formula	system	functional	remark	result
amorphous SiO₂ with 4.1 OH per 100 Å² of surface	reaction O-H* + AlMe2(OiPr) → O-AlMe2* + iPrOH (AlMe2(OiPr) = isopropoxodimethylaluminium) at a full inhibitor layer of acetic acid (bound by AcOH + OH* → C2H3O2* + H2O; 3.4 per nm²), 1.45 nm² supercell, gas pressure 10 Pa	transition-state theory on optB88-vdW//r²SCAN+rVV10	not checked against measurements; one patch of a glass that a learned potential made; the slab has a lower form; with estimated vibrations	Arrhenius activation energy at 250 °C, relative to the adsorbed state 0.93 eV; base-10 logarithm of the unimolecular rate constant from the adsorbed state in s⁻¹ at 250 °C 4.1; log10 of the backward rate constant (s⁻¹) at 250 °C 5.9; Arrhenius activation energy for desorption of the gaseous product at 250 °C 0.45 eV; log10 k in s⁻¹ for the product desorption step at 250 °C 12.7; log10 of the reactive uptake coefficient at 250 °C -2.5
amorphous Si₃N₄, surface groups: 4.3 NH₂/nm² + 4.3 NH/nm²	reaction [C8H17O3P]H* + RuO4 → [C8H17O3P]ORuO2(OH)* at a full inhibitor layer of octylphosphonic acid (bound by OctPO3H2 + NH2* → PC8H18O3* + NH3; 4.3 per nm²), 1.16 nm² supercell, gas pressure 10 Pa	transition-state theory on optB88-vdW//r²SCAN+rVV10	not checked against measurements; its edge-sharing tetrahedra may be unusually reactive; one patch of a glass that a learned potential made; the slab has a lower form; with estimated vibrations	Arrhenius activation energy at 250 °C, relative to the adsorbed state 0.92 eV; base-10 logarithm of the unimolecular rate constant from the adsorbed state in s⁻¹ at 250 °C 3.4; log10 of the backward rate constant (s⁻¹) at 250 °C -4.9; log10 of the reactive uptake coefficient at 250 °C -8.4
Ru (0001), bare	reaction HfCp2Cl2 → C10H9Cl2Hf* + H* (by C-H scission; HfCp2Cl2 = dichlorobis(cyclopentadienyl)hafnium) at a full inhibitor layer of butanethiol (bound by BuSH → C4H9S* + ½ H2; 5.7 per nm²), less one molecule per cell,, 1.57 nm² supercell, gas pressure 10 Pa	transition-state theory on r²SCAN+rVV10	not checked against measurements; an unconfirmed saddle; with estimated vibrations	Arrhenius activation energy at 250 °C, relative to the adsorbed state 1.26 eV; log10(ν / s⁻¹) of the reaction out of the adsorbed state at 250 °C 12.2; base-10 logarithm of the unimolecular rate constant from the adsorbed state in s⁻¹ at 250 °C 0.1; log10 of the backward rate constant (s⁻¹) at 250 °C 9.1; log10 of the reactive uptake coefficient at 250 °C -12.8